DFT results

## an isolated pair of neutral Hg and Bi atoms, lowest electronic state found, spin-unrestricted
scalar-relativistic LDA results
remark: unlike r2SCAN's
net number of unpaired spins (2.4 Å apart): 1

## an isolated pair of neutral B and Cs atoms, lowest electronic state found, spin-unrestricted
scalar-relativistic r2SCAN results
net number of unpaired spins (0.7 Å apart): 0.00
net number of unpaired spins (0.8 Å apart): 2
net number of unpaired spins (0.9 Å apart): 2
net number of unpaired spins (1 Å apart): 2
net number of unpaired spins (1.1 Å apart): 2
net number of unpaired spins (1.2 Å apart): 2